Compound	Symmetry	Case	Method	Remark	Defect formation enthalpy ΔHf [eV]
MgZn₂Se₃	I4̄m2, #119	neutral Cu interstitial (Cuᵢ), 30-atom supercell, referenced to the pure elements	DFT (PBEsol)	-	2.30
Pb₂CdSSe₂	Imm2, #44	neutral Pb vacancy defect (Vac_{Pb}) (site 1 of 2), 30-atom supercell, referenced to the pure elements	DFT-LDA	doubtful: it includes the strain energy of another functional's geometry	2.03
SrRhO6At	P312	neutral H interstitial, 27-atom cell, from the pure elements	HSE06 hybrid DFT	doubtful: it includes the strain energy of another functional's geometry	2.61
BSF	Amm2, #38	neutral S self-interstitial (Sᵢ), 24-atom supercell, referenced to the pure elements	rVV10	-	0.96
GaAl₆PAs₆	R3m, #160	neutral P self-interstitial (Pᵢ), 42-atom supercell, referenced to the pure elements	MS1	doubtful: it includes the strain energy of another functional's geometry	2.96
Ga8P5As3	P3m1	neutral P-on-Ga antisite (site 3 of 8), 48-atom cell, from the pure elements	r2SCAN meta-GGA	-	2.89
TaRu₅Al₄	P1̄, #2	neutral Al vacancy defect (Vac_{Al}) (site 1 of 2), 30-atom supercell, referenced to the pure elements	SevenNet-l3i5 (machine-learned potential)	-	3.96
V2WFe	Fm-3m	neutral W vacancy, 32-atom cell, from the pure elements	DFT (PBEsol)	-	1.72
Ti₂MoRu	P4/mmm, #123	neutral Mo antisite on the Ti site (Mo_{Ti}), 32-atom supercell, referenced to the pure elements	DFT (PBEsol)	-	0.47
LiLuS₂	R3̄m, #166	neutral Li vacancy defect (Vac_{Li}), 28-atom supercell, referenced to the pure elements	DFT (PBEsol)	-	3.41
TaMoS₄	P6̄m2, #187	neutral Mo vacancy defect (Vac_{Mo}), 24-atom supercell, referenced to the pure elements	DFT-LDA	doubtful: it includes the strain energy of another functional's geometry	6.93
AuAg₅Te₈	I4̄, #82	neutral Ag vacancy defect (Vac_{Ag}) (next to 4 Te), 28-atom supercell, referenced to the pure elements	MACE-MPA-0 (machine-learned potential)	-	0.01
Cu₅Si₂S₇	C2, #5	neutral N interstitial (Nᵢ), 28-atom supercell, referenced to the pure elements	DFT (PBEsol)	doubtful: it relaxed to a cell whose proportions differ from the given one's by over 8%	1.92
SnSi₅C₂Ge₄	P1, #1	neutral Si vacancy defect (Vac_{Si}) (site 4 of 5), 24-atom supercell, referenced to the pure elements	r2SCAN meta-GGA	-	-0.29
V₇Ni	Im3̄m, #229	neutral vanadium vacancy defect (Va_{V}) (next to 2 Ni and 6 V), 32-atom host supercell, Ni-rich regime	r2SCAN meta-GGA	-	2.82
Cs4TeHI	I4mm	neutral Cs vacancy (next to 2 H), 35-atom cell, from the pure elements	SevenNet-l3i5 (machine-learned potential)	-	1.60
W₃VS₄Se₄	P3m1, #156	neutral Se vacancy defect (Va_{Se}) (site 3 of 4), 36-atom supercell, referenced to the pure elements	PET-OMat-S (machine-learned potential)	doubtful: it includes the strain energy of another functional's geometry	2.69
Hf₃TaRu₂	P4/mmm, #123	neutral Ru antisite on the Ta site (Ru_{Ta}), 24-atom supercell, referenced to the pure elements	DFT (PBEsol)	-	-0.74
NpAs₂	P4/nmm, #129	neutral As vacancy defect (Vac_{As}) (5-fold site), 24-atom host supercell, As-rich regime	r2SCAN meta-GGA	doubtful: it includes the strain energy of another functional's geometry	1.65
CaGd2O4	Fd-3m	neutral O vacancy, 28-atom cell, from the pure elements	r2SCAN meta-GGA	-	6.87
Sc₄AsBi₃	Cmmm, #65	neutral Bi vacancy defect (Vac_{Bi}) (site 1 of 2), 32-atom supercell, referenced to the pure elements	DFT (PBEsol)	-	2.31
Ir3RhAl6	P3m1	neutral Ir vacancy (site 2 of 3), 30-atom cell, from the pure elements	HSE06 hybrid DFT	doubtful: it includes the strain energy of another functional's geometry	1.69
GeSi4	I-4m2	neutral Si vacancy (site 1 of 5), 50-atom cell, Si-rich	PET-OMat-S (machine-learned potential)	doubtful: a label or description may not fit the structure that was computed	3.14
Zr₃TaN₂	Cmcm, #63	neutral N vacancy defect (Vac_{N}) (next to 1 Ta and 5 Zr), 24-atom supercell, referenced to the pure elements	r2SCAN+D3(BJ)	-	4.34
AgAuSn	F4̄3m, #216	neutral Sn antisite on the Ag site (Sn_{Ag}), 24-atom supercell, referenced to the pure elements	r2SCAN meta-GGA	-	-0.22
LiBC2O4F2	Cmcm	neutral C vacancy, 40-atom cell, from the pure elements	r2SCAN meta-GGA	-	2.71
Co₅Ga₃Sn₂	P2₁/m, #11	neutral Co antisite on the Sn site (Co_{Sn}) (11-fold site), 40-atom supercell, referenced to the pure elements	DFT (PBEsol)	doubtful: it relaxed to a cell whose proportions differ from the given one's by over 8%	1.14
ScInGa₂O₆	Cm, #8	neutral O vacancy defect (Vac_{O}) (next to 1 Ga), 30-atom supercell, referenced to the pure elements	r2SCAN meta-GGA	-	4.83
CoPt₆Sn	P4/mmm, #123	neutral Sn vacancy defect (Vac_{Sn}), 32-atom supercell, referenced to the pure elements	DFT (PBEsol)	-	2.47
NbW₄S₁₀	Cm, #8	neutral S vacancy defect (Vac_{S}) (site 6 of 10), 30-atom supercell, referenced to the pure elements	rVV10	-	3.12
Ir₇Pt	Fm3̄m, #225	neutral Pt antisite on the Ir site (Pt_{Ir}) (next to 10 Ir and 2 Pt), 32-atom host supercell, Pt-rich regime	MACE-MPA-0 (machine-learned potential)	-	0.15
Pt₅InBi	P4/mmm, #123	neutral Pt vacancy defect (Vac_{Pt}) (10-fold site), 28-atom supercell, referenced to the pure elements	OFR2	doubtful: it includes the strain energy of another functional's geometry	0.72